{"compound": "Ba3Au2In3", "space_group": "Cmcm", "method": "DFT-r2SCAN", "interband ε_2 at 3 eV": 11, "interband ε_2 at 5 eV": 4.5}